{"formula": "Mg2KInS4", "sg": "I-42m", "xc": "DFT (LDA)", "electron effective mass [m0]": 0.27}
{"formula": "Ca7MgSi4", "sg": "P-43m", "xc": "DFT-PBEsol", "electron effective mass [m0]": 0.60}
{"formula": "RaSnCl6", "sg": "R-3", "xc": "DFT (r2SCAN)", "electron effective mass [m0]": 0.69}
{"formula": "intermetallic Be4IrGa", "sg": "F-43m", "xc": "DFT (r2SCAN)", "remark": "doubtful", "electron effective mass [m0]": 0.43}
{"formula": "PbHgS2 (lead mercury sulfide)", "sg": "P3m1", "xc": "HISS", "electron effective mass [m0]": 0.23}
{"formula": "SrBaH3Br", "sg": "C2/m", "xc": "DFT-PBEsol", "remark": "doubtful", "electron effective mass [m0]": 0.51}
{"formula": "RhNaK2I4Br2", "sg": "C2/m", "xc": "DFT-PBEsol", "remark": "doubtful", "electron effective mass [m0]": 0.81}
{"formula": "ZnHfN2 (zinc hafnium nitride)", "sg": "I-42d", "xc": "TASK", "electron effective mass [m0]": 0.61}
{"formula": "Cd2SnSSe2", "sg": "P3m1", "xc": "HSE03", "electron effective mass [m0]": 0.64}
{"formula": "CuHg2AlTe4 (copper mercury aluminum telluride)", "sg": "I-42m", "xc": "DFT (r2SCAN)", "electron effective mass [m0]": 0.05}
{"formula": "Rb4SSe", "sg": "R-3m", "xc": "r2SCAN+rVV10", "electron effective mass [m0]": 0.34}
{"formula": "YCoH6", "sg": "R-3m", "xc": "DFT-PBEsol", "electron effective mass [m0]": 0.68}
{"formula": "Mg2SiGeO6", "sg": "C2/m", "xc": "DFT (r2SCAN)", "electron effective mass [m0]": 0.38}
{"formula": "YAlO2S", "sg": "P4mm", "xc": "DFT (r2SCAN)", "electron effective mass [m0]": 0.49}
{"formula": "RbTl2NbSe4 (rubidium thallium niobium selenide)", "sg": "I-42m", "xc": "DFT (LDA)", "electron effective mass [m0]": 1.00}
{"formula": "ZrTeSe4", "sg": "C2/m", "xc": "HSE06+D3(BJ)", "electron effective mass [m0]": 0.16}
{"formula": "Sr4H3F5", "sg": "P-43m", "xc": "DFT (r2SCAN)", "electron effective mass [m0]": 2.34}
{"formula": "Sr2PtO4 (strontium platinum oxide)", "sg": "Cmmm", "xc": "SG4", "electron effective mass [m0]": 1.84}
{"formula": "AsSeCl", "sg": "P2_1/m", "xc": "DFT (r2SCAN)", "electron effective mass [m0]": 0.57}
{"formula": "Ag2SiS3", "sg": "Cmc2_1", "xc": "DFT-PBEsol", "electron effective mass [m0]": 0.20}
{"formula": "Al4CdAs4Te", "sg": "R3m", "xc": "optB86b-vdW", "electron effective mass [m0]": 0.10}
{"formula": "CaMgIn2I6 (calcium magnesium indium iodide)", "sg": "Pm", "xc": "rVV10", "electron effective mass [m0]": 0.56}
{"formula": "NaAuF2 (sodium gold fluoride)", "sg": "P6_3/mmc", "xc": "hybrid DFT (HSE06)", "electron effective mass [m0]": 0.69}
{"formula": "Sc2AsPO6", "sg": "R3m", "xc": "r2SCAN+D3(BJ)-ATM", "remark": "doubtful", "electron effective mass [m0]": 2.87}
{"formula": "TiNaKRbOF5", "sg": "Imm2", "xc": "DFT-PBEsol", "remark": "doubtful", "electron effective mass [m0]": 9.08}
{"formula": "Al2In2SbAs3", "sg": "Cm", "xc": "DFT (LDA)", "electron effective mass [m0]": 0.05}
{"formula": "ScRbS2O8", "sg": "P-3m1", "xc": "r2SCAN+D3(BJ)-ATM", "remark": "doubtful", "electron effective mass [m0]": 1.30}
{"formula": "CsKGaCl5 (cesium potassium gallium chloride)", "sg": "Imm2", "xc": "BLYP", "electron effective mass [m0]": 0.77}
{"formula": "ordered Cd0.8Hg0.2Se", "sg": "R3m", "xc": "DFT (r2SCAN)", "electron effective mass [m0]": 0.06}
{"formula": "BaSrHf2O6 (barium strontium hafnium oxide)", "sg": "R3", "xc": "DFT-PBEsol", "electron effective mass [m0]": 0.44}
{"formula": "HfZrS3Se", "sg": "Pm", "xc": "WC", "remark": "doubtful", "electron effective mass [m0]": 0.59}
{"formula": "Li6OTe2", "sg": "P-3m1", "xc": "r2SCAN+D3(BJ)-ATM", "electron effective mass [m0]": 0.62}